rev-vdW-DF2 predicts that the dissociation of adsorbed MoCl5 into adsorbed MoCl4 and Cl on Mo(321) (remark: the saddle has no imaginary mode on a rigid slab; it probably has a faster way to split; the saddle is mainly another motion than the bond's breaking; further bonds break past the saddle) has a r(Mo···Cl) of the scissile bond in the transition structure of 2.58 angstrom, a net charge on the adsorbate at the saddle point (Bader partitioning) of -1.80 e and a ZPE(TS) − ZPE(reactant state) of -0.01 eV.